Computed values

Crystal  Case  Method  Remark  Result
near-interface Ga vacancy, Al2SiO5 on (0001) GaN  0.8 Å into the GaN from interface 1, the Ga face, (0001), of GaN against Al2SiO5, at a site bonded to 3 N + 1 O  HSE06  one site in one model; the defect moves or rebonds away from this site; includes a wider rearrangement of the stack; not converged with the cell's size; this method missed its lab check  vertical level above valence band of GaN (charge +4 to +3) 0.85 eV; relaxation energy after the vertical transition (charge +4 to +3) 0.77 eV; vertical level above valence band of GaN (charge +3 to +4) -0.65 eV; relaxation energy after the vertical transition (charge +3 to +4) 0.73 eV; mass-weighted displacement ΔQ between the charge states (+4/+3) 2.4 amu^½ Å
substitutional N on the O site near the interface of Al2O3 on GaN(0001)  1.1 Å into the amorphous Al2O3 from interface 1, the Ga face, (0001), of GaN against Al2O3, at a site bonded to 2 Al + 1 Ga  HSE06  one site in one model; one charge is only metastable; the glass itself may hold the carrier; includes a wider rearrangement of the stack; not converged with the cell's size; this method missed its lab check; includes rebonding  vertical level above valence band of GaN (charge +5 to +4) 2.02 eV; relaxation energy after the vertical transition (charge +5 to +4) 2.68 eV; mass-weighted displacement ΔQ between the charge states (+5/+4) 9.3 amu^½ Å
Al vacancy near the pseudomorphic Al0.5Ga0.5N/GaN(0001) interface  6.0 Å into the Al0.5Ga0.5N from interface 2, the N face, (000-1), of GaN against Al0.5Ga0.5N, at a site bonded to 4 N  HSE06  one site in one model; this method missed its lab check; includes rebonding  vertical level above valence band of GaN (charge -2 to -3) 2.73 eV; relaxation energy after the vertical transition (charge -2 to -3) 0.83 eV; vertical level above valence band of GaN (charge -3 to -2) 1.30 eV; relaxation energy after the vertical transition (charge -3 to -2) 0.60 eV; mass-weighted displacement ΔQ between the charge states (-2/-3) 2.3 amu^½ Å